First-principles data

1. BaSrScSbO6 [F-43m]: DFT-r2SCAN (remark: doubtful: the cell and its end members may not have kept one structure) formation energy referenced to the Fm3̄m phases of Ba₂ScSbO₆ and Sr₂ScSbO₆ 5.272 meV atom⁻¹